DFT results

a-(ZnO)0.688(SnO2)0.254(Al2O3)0.058 | r²SCAN+rVV10 (remark: a learned potential made the glass) | density ρ 5.596 g/cm³ | Young's modulus (Y) 107 GPa | mean number of nearest neighbours around a cation 4.62 | average bond length d_avg 1.992 Å | E_form -1.80 eV/atom
a-(In2O3)0.5(Al2O3)0.139(SnO2)0.213(ZnO)0.148 | r²SCAN+rVV10 (remark: a learned potential made the glass) | density ρ 6.254 g/cm³ | Young's modulus (Y) 115 GPa | mean number of nearest neighbours around a cation 5.41 | average bond length d_avg 2.082 Å | E_form -2.01 eV/atom